Calculated properties

crystal & space group & system & functional & remark & result \\
\hline
3C-SiC (F-43m) containing 1.5×10²¹ cm⁻³ of substitutional B_C (3.12% of the C sublattice) & - & periodic neutral impurities, r2SCAN lattice of the undoped host, spin-orbit coupling neglected & r2SCAN & not checked against measurements & share of the conduction band edge on B 1.0 %; spin splitting of the conduction band edge (minority minus majority) 0.003 eV \\
hydroxylated monoclinic ZrO2(-111), with 4.5 bridging OH per nm² & - & reaction O-H* + Ru(tmm)(CO)3 → O-Ru(CO)3(tmm·H)* (Ru(tmm)(CO)3 = tricarbonyl(trimethylenemethane)ruthenium) at a full inhibitor layer of trimethoxy(propyl)silane (bound by Si(nPr)(OMe)3 + H* → SiC5H13O2* + CH4O; 2.3 per nm²), less one molecule per cell,, 1.33 nm² cell, gas at 10 Pa & transition-state theory on HSE06-D3(BJ)//r2SCAN+rVV10 & not checked against measurements; from a constrained structure, not a true saddle; the product can fall back, so it assumes a further step that takes 1 s; the true top may be higher; with estimated vibrations & log10 of the net rate per site in s⁻¹, ignoring competing reactions (150 °C) -10.3; log10 of the net rate per site in s⁻¹, ignoring competing reactions (250 °C) -10.2; log10 of the net rate per site in s⁻¹, ignoring competing reactions (350 °C) -10.7 \\
α-quartz GeO$_{2}$ & - & point defect $\mathrm{v_{Ge}}$, charge -3, spin 1/2, about C1 symmetry, nucleus: Ge with 4 O at 1.73 to 1.77 Å, 1.77 Å from the atom with the most spin & r2SCAN on HSE06 geometries & this charge is never the stable one & quadrupole coupling eQVzz/h of ⁷³Ge 10.3 MHz; net spin on the atom (in its Voronoi cell) -0.009 electrons \\
amorphous indium gallium zinc oxide with an atomic ratio of In:Ga:Zn = 2:1:1 & - & O atom (bonded to 3 In and 1 Zn at 1.97 to 2.22 Å), defect-free quenched configuration #1 & HSE06 on r2SCAN geometries & such values missed their lab check; a learned potential made the glass & quadrupole coupling C_Q of ¹⁷O -2.13 MHz \\
hexagonal Ni$_{2}$Ta$_{9}$S$_{6}$ & P$\bar{6}$2m, No. 189 & after r2SCAN structural relaxation & PBEsol + Boltzmann transport with a constant mean free path & the same calculation in r2SCAN missed its lab check; so anisotropic that a polycrystal's value can lie far from the mean & apparent carrier density from the size of the mean Hall coefficient at 295 K 1.13 ×10²² cm⁻³; Hall mobility at 295 K per nm of mean free path 1.09 cm²/(V s) \\
CH$_{3}$NCH$_{2}$* dissociation to CH$_{2}$NCH$_{2}$* + H* at the (111) surface of iridium & - & - & rev-vdW-DF2 & this method missed its lab check & activation barrier from the adsorbed reactant 0.87 eV; energy of the transition state relative to the gas-phase reactant -1.11 eV \\
O-vacancy defect near the interface between HfO$_{2}$ and Si(001) & - & 4.2 Å into amorphous HfO$_{2}$ from interface 2, the lower (001) face of Si against HfO$_{2}$, site bonded to 3 Hf & HSE06 & one site in one model & net spin moment (charge state +1) 1 μB; shortest distance across the vacancy, Hf-Hf (charge state +1) 3.46 Å; largest Hirshfeld spin of one atom, on Hf (charge state +1) 0.31 μB \\
InGaZnO4 & P2/m & Re on Ga's site, with its cations ordered, net spin 0 μB at charge +4 and 1 μB at charge +3 & HSE06 & from an extrapolated curve; such barriers missed their lab check, and real ones can be far lower & classical capture barrier from the configuration-coordinate curves (electron capture at charge +4) 0.54 eV \\
gas-phase ion-pair formation e⁻ + GeMe3(NCO) → GeMe3⁺ + NCO⁻ + e⁻ & - & - & ωB97M-V//ωB97X-D3(BJ) & not checked against measurements & thermochemical threshold energy at 0 K 7.27 eV \\
amorphous hydrogenated silicon with 10 at.% hydrogen content (simulated as H$_{12}$Si$_{108}$) & - & one N2 molecule, lowest-energy site in one cell, centered 2.77 Å from the nearest atom of the pristine glass, shortest contact N–Si 2.77 Å & r2SCAN+rVV10 & not checked against measurements; a learned potential made the glass; for the intact gas, which may also react with the glass & solution energy (from the free gas, negative if bound) 0.43 eV; zero-point correction to the solution energy 0.04 eV \\
amorphous HfO$_{2}$ surface with 6.7 F atoms per nm² & - & reaction F* + BuSH → SBu* + HF (BuSH = butanethiol), lateral cell area: 1.19 nm² & r2SCAN+rVV10 & this method missed its lab check on barriers; one patch of a glass that a learned potential made; the slab has a lower form & transition-state energy (relative to the separated reactants) -0.03 eV \\
adlayer of atomic Si on Ni/Si-terminated NiSi(010) (axes b < a < c) & - & simulation cell of 1.16 nm² in the surface plane & rev-vdW-DF2 & not checked against measurements; at best metastable in rev-vdW-DF2 & mean formation energy per adsorbate (15.6 per nm², against SiH4(g) and H2(g)) -0.30 eV; mean formation energy per adsorbate (17.3 per nm², against SiH4(g) and H2(g)) -0.15 eV \\
cubic BN & F$\bar{4}$3m, No. 216 & point defect $\mathrm{F_{N}}$, q = +1, 1 unpaired spin, defect density 1e20 cm⁻³, without phonon-carrier scattering & r2SCAN + T-matrix and Boltzmann transport & this method missed its lab check on dopants that give free carriers; the defect's scattering is probably a little low; leaves out scattering by the defect's spin or reorientation; rough, as an atom is too loosely held to be harmonic & mean phonon-defect scattering rate from the force-constant change alone (3 THz) 380 ns⁻¹; mean phonon-defect scattering rate from the force-constant change alone (4 THz) 9.6 ns⁻¹; mean phonon-defect scattering rate from the force-constant change alone (6 THz) 6.6 ns⁻¹; mean phonon-defect scattering rate from the force-constant change alone (8 THz) 28 ns⁻¹; mean phonon-defect scattering rate from the force-constant change alone (12 THz) 82 ns⁻¹; mean phonon-defect scattering rate from the force-constant change alone (16 THz) 120 ns⁻¹ \\
an adlayer of CH2CHCH2 on Ni-terminated δ-Ni2Si(100) (axes b < a < c) & - & 1.05 nm² cell & rev-vdW-DF2 & not checked against measurements; a forced packing, past saturation & mean formation energy per adsorbate (7.6 per nm², against CH4(g) and H2(g)) 3.33 eV \\
reaction TiCl4* + SiH3* → TiCl3* + SiH3Cl* on Si-terminated C49-TiSi2(021) (axes a < c < b) & - & - & optB88-vdW//rev-vdW-DF2 & this method puts whole depositions too far uphill; the surface itself rearranges & reaction energy (each species adsorbed separately) -0.05 eV \\
monolayer MoS2 on a polar monolayer of CuGaP2Se6 & - & 2×2 on 1×1 cells, the polar layer strained to fit, the polar layer's dipole away from MoS2, which lies on its side without the Cu & r2SCAN+rVV10 & not checked against measurements & valence band maximum relative to the vacuum above (at Γ in the supercell's folded zone) -6.045 eV; share of the valence band maximum on layer 1 from the bottom 100 %; share of the valence band maximum on layer 2 from the bottom 0.00 %; conduction band minimum relative to the vacuum above (at Γ in the supercell's folded zone) -4.793 eV; share of the conduction band minimum on layer 1 from the bottom 97 %; share of the conduction band minimum on layer 2 from the bottom 3 % \\
bare Mo(110) & - & bis(ethylcyclopentadienyl)ruthenium adsorbed on a full inhibitor layer of butanal (bound by butanal → C4H7O* + ½ H2; 5.9 per nm²), 1.54 nm² cell & optB88-vdW//r2SCAN+rVV10 & not checked against measurements & molecular adsorption energy (negative if bound) -0.78 eV \\
hydrogenated amorphous silicon carbonitride (SiCN:H) with 39% H (modelled as Si36N22C28H54) & - & one NO molecule, at one cell's lowest site, centred 2.24 Å from the nearest atom of the undisturbed glass, closest contact N to H 2.24 Å, at rest & r2SCAN+rVV10 & the glass is a bond-switching model; the search can miss sites where the gas takes an electron or reacts & Bader charge of the molecule -0.09 e; share of the free molecule's spin that stays on it 0.97; bond length in the molecule 1.171 Å; largest displacement of an atom of the glass 0.47 Å; strain energy of the glass 0.04 eV \\
the gas-phase reaction GaCl3(SMe2) → GaCl3 + Me2S & - & - & a collision-limit estimate on CCSD(T)//PBE0-D3(BJ) & not checked against measurements & log10 of an upper bound on the high-pressure rate constant in s⁻¹ (200 °C) 5.9; log10 of an upper bound on the high-pressure rate constant in s⁻¹ (300 °C) 8.0; log10 of an upper bound on the high-pressure rate constant in s⁻¹ (400 °C) 9.4 \\
polar orthorhombic Hf$_{0.5}$Zr$_{0.5}$O$_{2}$ (space group 29) with a cation-site Ti fraction of 6.25% & - & all stresses relaxed to zero, one SQS model Hf$_{15}$Zr$_{15}$Ti$_{2}$O$_{64}$, homogeneous (not domain-wall) switching with polar and spacer layers swapped & PBEsol & not checked against measurements & energy of the reversed state relative to the start, with the dopants left in place -0.1 meV per formula unit; spontaneous polarization (half the charge switched along c) 54.2 μC/cm² \\
[Pb(H$_{2}$PO$_{4}$)(H$_{2}$O)$_{4}$]+ in aqueous media & - & roughly square pyramidal, singlet, ligand bound by 1 phosphoryl O, protonated at phosphoryl O ×2; ligand, in any protonation state: phosphate & B3LYP-D4/C-PCM with no outer waters & - & bond length from Pb to the ligand's phosphoryl O 2.394 Å; shortest bond length from Pb to water 2.608 Å; longest bond length from Pb to water 2.636 Å \\
aqueous cleavage of the Si-O bond of SiF-O at a corner of the cage Si4O6, whose other corners bear H (a cluster model of SiO2) by F⁻ & - & 3 additional explicit water molecules, 1 M etchant, associative pathway, not the lowest path found & PBE0-D3(BJ)/SMD//B3LYP-D4 & this method missed its lab check & Gibbs energy barrier at 25 °C (largest rise from the reactants or any minimum reached first) 44.3 kJ/mol \\
C & Fd-3m & Al on C's site, charge 0, spin 1/2, about C3v symmetry, nucleus: C with 4 C at 1.50 to 1.56 Å, 1.5 Å from the atom with the most spin, mean of 3 alike & r2SCAN on HSE06 geometries & - & net spin on the atom (in its Voronoi cell) 0.012 electrons \\
thermal ALD recipe for Mo$_{3}$Si on silicon-terminated Mo$_{3}$Si(110) with Mo(N(CH$_{3}$)$_{2}$)4 dosed before SiH$_{2}$I$_{2}$ & - & doses: 10 Pa for 2 s then 100 Pa for 10 s, with 5 s purges & a mean-field microkinetic model on r2SCAN+rVV10//rev-vdW-DF2 (worse than guessing on published processes) & this model missed its lab check; growth from the precursor alone may be false; the model has no sink for the precursor's carbon, so any that stays limits growth; some by-products' volatility is assumed; saturation is unsure, as dense layers rebuild the surface; self-limited growth, off the film's composition, with solid C favoured; the precursor alone deposits more if its residues can form a compound; growth that counts as self-limited may still rise with the dose & net Mo growth per cycle (300 °C) 2.0 atoms/nm²; net Si growth per cycle (300 °C) 4.0 atoms/nm²; net Mo growth per cycle (400 °C) 1.0 atoms/nm²; net Si growth per cycle (400 °C) 2.1 atoms/nm² \\